Computed values

1. Ca$_{3}$V$_{2}$O$_{7}$ (Cm, monoclinic): r2SCAN+U shifted to the HSE06 gap theoretical absorption onset relative to the band gap 0.17 eV, lowest photon energy with direct absorption coefficient α$_{dir}$ ≥ 10 μm⁻¹ 2.48 eV, α$_{direct}$ at λ = 589 nm 0.012 per μm, ideal solar conversion efficiency of a 0.5 micron thick PV cell without phonon-assisted absorption 16.8 %
2. C$_{20}$H$_{28}$MgNa$_{2}$O$_{26}$ (C2/m, monoclinic): r2SCAN+rVV10 d$_{NN}$(H–O) 0.97 Å, d$_{NN}$(H–C) 1.08 Å, d$_{NN}$(C–O) 1.22 Å, shortest C–C distance 1.39 Å, d$_{NN}$(Mg–O) 2.03 Å, d$_{NN}$(Na–O) 2.28 Å
3. Ba$_{3}$FeSb$_{2}$O$_{9}$ (C2/m, monoclinic): r2SCAN+U DOS at E$_{F}$ 0.079 per eV per atom
4. Ni2Pd4P3 (Amm2): r2SCAN ε$_{2}$ at 3 eV excluding the intraband (Drude) term 11, ε$_{2}$ at 5 eV excluding the intraband (Drude) term 7.8
5. Ca$_{4}$Pd$_{2}$Zn$_{3}$ (C2/m, monoclinic): r2SCAN abs. cross section per particle volume (small sphere in water, 400–700 nm) 41 μm²/μm³, abs. cross section per particle volume (small sphere in water, 700–1350 nm) 4.8 μm²/μm³
6. C13H10BrClN2PdS (P-1): r2SCAN+rVV10 mean net atomic charge of N from Bader analysis -0.58 e, mean net atomic charge of H from Bader analysis 0.08 e, mean net atomic charge of Pd from Bader analysis 0.53 e, mean net atomic charge of C from Bader analysis 0.04 e, mean net atomic charge of S from Bader analysis 0.11 e, mean net atomic charge of Br from Bader analysis -0.52 e
7. Sr2MgAg3Sb4 (P-4m2), 121Sb Mössbauer spectrum: r2SCAN+rVV10 ⟨δ⟩ relative to InSb -0.06 mm/s
8. La$_{2}$FePd$_{3}$As$_{4}$ (P$\bar{4}$m2, tetragonal): r2SCAN DOS at E$_{F}$ 0.49 per eV per atom